When a pair made of a S-on-O substitution and a Sn-on-Hf substitution in baddeleyite-type hafnium oxide is calculated with PBE0 (remark: the host may rearrange around S_O–Sn_Hf(+6); S_O–Sn_Hf(+6) may not be converged; the host may rearrange around S_O(+6); S_O(+6) may not be converged; a level of S_O–Sn_Hf may be missing), the binding energy of the complex for S_O^•••••• + Sn_Hf^× → (S_O-Sn_Hf)^•••••• (isolated defects minus complex) is 0.31 eV.